Simulation summary

amorphous multicomponent oxide with In, Ga and Zn cations in a mole ratio of 2:1:1, O atom (bonded to 3 In and 1 Ga; 3.56 Å from the defect) at an O vacancy with one H 2.6 Å away (charge -1; as H on metal; the missing O was bonded to 2 In and 2 Zn; the metals nearest to the vacant site are Zn at 1.6 Å, In at 1.9 Å, In at 2.1 Å, Zn at 2.5 Å and Zn at 3.5 Å); r²SCAN (remark: not checked against measurements; a learned potential made the glass; metals trap two of the electrons, and in HSE06 such forms are almost never as stable as charge +1; without the cell's charged background, about 0.2 eV higher per unit of positive charge; with the core hole its sign may differ); initial-state O 1s binding-energy shift (relative to its element's mean in the defect-free film) 0.59 eV; initial-state O 1s binding-energy shift (relative to the same atom without the defect) -0.03 eV
amorphous Ga-Zn oxide (Ga:Zn = 1:1), O atom (bonded to 1 Ga and 3 Zn; to 1 Ga and 2 Zn without the defect; 3.09 Å from the defect) at interstitial H (charge -1; as H on metal; nearest metals Zn at 1.7 Å, Ga at 1.8 Å, Zn at 3.1 Å, Zn at 3.2 Å and Ga at 3.2 Å); r²SCAN (remark: not checked against measurements; a learned potential made the glass; usually not the lowest form at this charge; without the cell's charged background, about 0.2 eV higher per unit of positive charge; with the core hole its sign may differ); initial-state O 1s binding-energy shift (relative to its element's mean in the defect-free film) -0.44 eV; initial-state O 1s binding-energy shift (relative to the same atom without the defect) -0.11 eV
a-In-Zn-O (cation ratio In:Zn = 1:2), O atom (bonded to 4 Zn; 3.21 Å from the defect) at interstitial H (charge +1; as a hydroxyl; nearest metals Zn at 2.3 Å, Zn at 2.5 Å, Zn at 2.5 Å, In at 2.6 Å and Zn at 2.7 Å); r²SCAN (remark: not checked against measurements; a learned potential made the glass; without the cell's charged background, about 0.2 eV higher per unit of positive charge; with the core hole its sign may differ); initial-state O 1s binding-energy shift (relative to its element's mean in the defect-free film) 0.18 eV; initial-state O 1s binding-energy shift (relative to the same atom without the defect) 0.17 eV
amorphous Ga-Zn oxide (Ga:Zn = 2:1), O atom (bonded to 2 Ga and 2 Zn; 3.11 Å from the defect) at interstitial H (charge +1; as a hydroxyl; nearest metals Ga at 2.3 Å, Zn at 2.4 Å, Ga at 2.5 Å, Ga at 2.5 Å and Zn at 2.6 Å); r²SCAN (remark: not checked against measurements; a learned potential made the glass; without the cell's charged background, about 0.2 eV higher per unit of positive charge; with the core hole its sign may differ); initial-state O 1s binding-energy shift (relative to its element's mean in the defect-free film) 0.42 eV; initial-state O 1s binding-energy shift (relative to the same atom without the defect) 0.15 eV
a-Ga-Zn-O (cation ratio Ga:Zn = 1:5), O atom (bonded to 1 Ga and 3 Zn; 2.90 Å from the defect) at an O vacancy (charge +2; the missing O was bonded to 2 Ga and 1 Zn; nearest metals Ga at 2.1 Å, Zn at 2.6 Å, Zn at 3.0 Å, Ga at 3.3 Å and Zn at 3.4 Å); r²SCAN (remark: not checked against measurements; a learned potential made the glass; without the cell's charged background, about 0.2 eV higher per unit of positive charge; with the core hole its sign may differ); initial-state O 1s binding-energy shift (relative to its element's mean in the defect-free film) 0.53 eV; initial-state O 1s binding-energy shift (relative to the same atom without the defect) -0.03 eV
amorphous multicomponent oxide with In, Ga and Zn cations in a mole ratio of 2:1:2, O atom (bonded to 2 In, 1 Ga and 1 Zn; 3.25 Å from the defect) at interstitial H (charge -1; as H on metal; nearest metals Zn at 1.6 Å, In at 1.9 Å, Ga at 3.4 Å, Zn at 3.5 Å and Zn at 3.5 Å); r²SCAN (remark: not checked against measurements; a learned potential made the glass; usually not the lowest form at this charge; without the cell's charged background, about 0.2 eV higher per unit of positive charge; with the core hole its sign may differ); initial-state O 1s binding-energy shift (relative to its element's mean in the defect-free film) -0.25 eV; initial-state O 1s binding-energy shift (relative to the same atom without the defect) -0.02 eV
amorphous In-Ga oxide (In:Ga = 1:5), O atom (bonded to 1 In and 2 Ga; 3.20 Å from the defect) at interstitial H (charge -1; as a hydroxyl; nearest metals Ga at 2.4 Å, In at 2.6 Å, Ga at 2.7 Å, Ga at 2.9 Å and Ga at 2.9 Å); r²SCAN (remark: not checked against measurements; a learned potential made the glass; metals trap two of the electrons, and in HSE06 such forms are almost never as stable as charge +1; without the cell's charged background, about 0.2 eV higher per unit of positive charge; with the core hole its sign may differ); initial-state O 1s binding-energy shift (relative to its element's mean in the defect-free film) 0.09 eV; initial-state O 1s binding-energy shift (relative to the same atom without the defect) 0.10 eV
a-In-Ga-O (cation ratio In:Ga = 1:2), O atom (bonded to 3 Ga; 2.83 Å from the defect) at an O vacancy holding two H (charge +2; as one H on metal and a hydroxyl; the missing O was bonded to 3 Ga; nearest metals Ga at 2.0 Å, Ga at 2.1 Å, Ga at 2.3 Å, Ga at 2.8 Å and Ga at 3.1 Å); r²SCAN (remark: not checked against measurements; a learned potential made the glass; without the cell's charged background, about 0.2 eV higher per unit of positive charge; with the core hole its sign may differ); initial-state O 1s binding-energy shift (relative to its element's mean in the defect-free film) 0.49 eV; initial-state O 1s binding-energy shift (relative to the same atom without the defect) 0.16 eV
a-Ga-Zn-O (cation ratio Ga:Zn = 5:1), O atom (bonded to 2 Ga and 1 Zn; 3.42 Å from the defect) at an O vacancy (charge 0; the missing O was bonded to 1 Ga and 2 Zn; nearest metals Ga at 1.5 Å, Zn at 1.6 Å, Zn at 2.5 Å, Ga at 3.2 Å and Ga at 3.5 Å); r²SCAN (remark: not checked against measurements; a learned potential made the glass; with the core hole its sign may differ); initial-state O 1s binding-energy shift (relative to its element's mean in the defect-free film) 0.23 eV; initial-state O 1s binding-energy shift (relative to the same atom without the defect) -0.16 eV
amorphous In-Ga-Zn oxide (In:Ga:Zn = 3:2:1), O atom (neighbours Ga at 1.86 Å (which has 4 O), In at 2.24 Å (5 O), In at 2.26 Å (7 O), In at 2.32 Å (5 O)), defect-free, quenched sample 6; r²SCAN (remark: not checked against measurements; a learned potential made the glass); initial-state O 1s binding-energy shift (relative to its element's mean in the defect-free film) 0.00 eV
amorphous multicomponent oxide with In, Ga and Zn cations in a mole ratio of 5:1:6, O vacancy holding one H (charge +1); r²SCAN (remark: not checked against measurements; a learned potential made the glass; without the cell's charged background, about 0.2 eV higher per unit of positive charge; with the core hole its sign may differ; some sites include a lasting rearrangement of the glass); initial-state O 1s binding-energy shift (averaged over the O within 4 Å of the defect, relative to the same atoms without it, mean over 21 sites) 0.09 eV; initial-state O 1s binding-energy shift (averaged over the O within 4 Å of the defect, relative to the same atoms without it, lowest of 21 sites) -0.04 eV; initial-state O 1s binding-energy shift (averaged over the O within 4 Å of the defect, relative to the same atoms without it, highest of 21 sites) 0.20 eV
a-In-Zn-O (cation ratio In:Zn = 5:1), O atom (bonded to 3 In and 1 Zn; 3.84 Å from the defect) at an O vacancy holding one H (charge -1; as H on metal; the missing O was bonded to 4 In; nearest metals In at 1.9 Å, In at 2.0 Å, In at 2.3 Å, In at 2.9 Å and Zn at 3.7 Å); r²SCAN (remark: not checked against measurements; a learned potential made the glass; it may ionize in a larger cell; metals trap two of the electrons, and in HSE06 such forms are almost never as stable as charge +1; without the cell's charged background, about 0.2 eV higher per unit of positive charge; with the core hole its sign may differ); initial-state O 1s binding-energy shift (relative to its element's mean in the defect-free film) 0.41 eV; initial-state O 1s binding-energy shift (relative to the same atom without the defect) -0.14 eV